Computed values

compound, system, theory, remark, "passivation reaction energy referenced to molecular Cl2 (E_F at Si mid-gap, negative = exothermic) [eV]", "passivation reaction energy ΔE_r (products minus reactants, HCl source, 1/2 H2 by-product, E_F at mid-gap of Si) [eV]"
near-interface N dangling-bond defect (N bonded to two Si) with additional Cl in Si4O5N2/Si(001), 4.5 Å into the a-Si4O5N2 from interface 2, HSE06 hybrid DFT, "one site in one model; the site was built around H, so may be tight; a lower structure may be missing; not checked against measurements", -0.21, 0.76